First-principles data

We ran r²SCAN+rVV10 on MgBrCl (P-3m1) and found that its calculated monolayer E$_g$,dir − E$_g$ is 0.00 eV, its monolayer ionization potential is 7.63 eV, its vacuum-level shift from one side of a freestanding layer to the other is 0.11 eV, its calculated E$_g$(monolayer) − E$_g$(bulk) is 0.42 eV and its net magnetic moment per unit area of a freestanding monolayer is 0 μB per nm².
We ran r²SCAN+rVV10 on InTiSBr5 (P2/m) (orbitals: Br In S Ti) and found that its calculated monolayer E$_g$,dir − E$_g$ is 0.04 eV, its monolayer ionization potential is 7.33 eV, its vacuum-level shift from one side of a freestanding layer to the other is 0.00 eV, its calculated E$_g$(monolayer) − E$_g$(bulk) is 0.10 eV and its net magnetic moment per unit area of a freestanding monolayer is 0 μB per nm².